Task: estimate the r²SCAN result for a neutral H interstitial in Al7Mo in Pm-3 (32-atom cell, from the pure elements) (remark: doubtful: it includes the strain energy of another functional's geometry).
Answer: formation energy E_f 0.07 eV

Task: estimate the SevenNet-0+D3(BJ) (machine-learned potential) result for a V_Rb^0 center in Rb4TiSe4 in P-43m (36-atom cell, from the pure elements).
Answer: formation energy E_f 2.29 eV

Task: estimate the PBEsol result for a C_Mo^0 center in MoSiC2 in R3m (28-atom cell, from the pure elements).
Answer: formation energy E_f 2.02 eV

Task: estimate the r²SCAN result for a neutral C vacancy (site 1 of 2) in Ti5Al2C3 in R-3m (40-atom cell, from the pure elements) (remark: doubtful: it includes the strain energy of another functional's geometry).
Answer: formation energy E_f 2.64 eV

Task: estimate the PET-OMat-S (machine-learned potential) result for a neutral Si vacancy (next to 3 Mo, 5 Si and 2 W) in WMoSi4 in Cmmm (48-atom cell, from the pure elements).
Answer: formation energy E_f 2.01 eV

Q: What does PBEsol give for a neutral O vacancy in SrTiO2Se in P4mm (30-atom cell, from the pure elements)?
A: The formation energy E_f is 4.99 eV.

Task: estimate the SevenNet-0+D3(BJ) (machine-learned potential) result for a V_W^0 center in WMoS4 in P-6m2 (under +2% of biaxial strain in the (0001) plane, 24-atom cell, from the pure elements).
Answer: formation energy E_f 4.42 eV

Task: estimate the RPBE result for a V_Ti^0 center (site 1 of 2) in Ti4ZnSiC2 in P-6m2 (32-atom cell, from the pure elements) (remark: doubtful: it includes the strain energy of another functional's geometry).
Answer: formation energy E_f 5.12 eV

Task: estimate the MACE-MPA-0 (machine-learned potential) result for a V_Al^0 center (site 5 of 8) in Al8P3As5 in Cm (32-atom cell, from the pure elements).
Answer: formation energy E_f 3.82 eV

Q: What does RPBE give for an O_i^0 center in tantalum pentoxide (Ta2O5) in Cmmm (28-atom cell, O-rich) (remark: doubtful: it includes the strain energy of another functional's geometry)?
A: The formation energy E_f is 1.05 eV.

Q: What does r²SCAN give for a H_i^0 center in B3 magnesium oxide (32-atom cell, O-rich) (remark: doubtful)?
A: The formation energy E_f is 3.08 eV.

Task: estimate the MACE-MPA-0 (machine-learned potential) result for a V_Te^0 center (site 2 of 4) in WMo3Te8 in P-6m2 (36-atom cell, from the pure elements) (remark: doubtful: it includes the strain energy of another functional's geometry).
Answer: formation energy E_f 2.03 eV

Task: estimate the PBEsol result for a V_O^0 center (site 6 of 6) in Hf3ZrO8 in Pmm2 (24-atom cell, from the pure elements) (remark: doubtful: it includes the strain energy of another functional's geometry).
Answer: formation energy E_f 6.64 eV

Q: What does SevenNet-0 (machine-learned potential) give for a Mo_S^0 center in a sheet of molybdenum disulfide (MoS2) (36-atom cell, S-rich)?
A: The formation energy E_f is 6.36 eV.

Task: estimate the optB88-vdW result for a V_Sc^0 center (site 2 of 2) in Sc4InN5 in R-3m (30-atom cell, from the pure elements) (remark: doubtful: it includes the strain energy of another functional's geometry).
Answer: formation energy E_f 9.76 eV

Q: What does PBE give for a Hg_Te^0 center in Hg3S2Te in P3m1 (24-atom cell, from the pure elements) (remark: doubtful: it includes the strain energy of another functional's geometry)?
A: The formation energy E_f is 1.17 eV.

Q: What does PBE give for a Sn_Co^0 center in quaternary Heusler MnCoNiSn in F-43m (32-atom cell, from the pure elements)?
A: The formation energy E_f is 2.50 eV.

Task: estimate the PBEsol result for a Pt_Te^0 center in a sheet of Pt2Se3Te (24-atom cell, from the pure elements).
Answer: formation energy E_f 1.22 eV

Q: What does PET-OMat-S+D3(BJ) (machine-learned potential) give for a Hf_i^0 center in HfSSe in P2/m (24-atom cell, from the pure elements)?
A: The formation energy E_f is -1.12 eV.

Q: What does SevenNet-l3i5 (machine-learned potential) give for a V_Cu^0 center in cuprous oxide (Cu2O) in Pn-3m (24-atom cell, Cu-rich)?
A: The formation energy E_f is 0.47 eV.

Task: estimate the PET-OMat-S (machine-learned potential) result for a neutral Ti vacancy (site 1 of 2) in HfTi4N5 in C2/m (30-atom cell, from the pure elements).
Answer: formation energy E_f 2.89 eV

Q: What does PBEsol give for a neutral Cd-on-Zn antisite in Cd2ZnSTe2 in P3m1 (24-atom cell, from the pure elements)?
A: The formation energy E_f is 0.12 eV.

Task: estimate the SevenNet-l3i5 (machine-learned potential) result for a neutral P interstitial in B2PAs in P-4m2 (32-atom cell, from the pure elements).
Answer: formation energy E_f 3.54 eV

Task: estimate the LDA result for a neutral Hf-on-Ge antisite (site 2 of 2) in HfSnGe2O8 in Cmm2 (24-atom cell, from the pure elements) (remark: doubtful: it includes the strain energy of another functional's geometry).
Answer: formation energy E_f -5.54 eV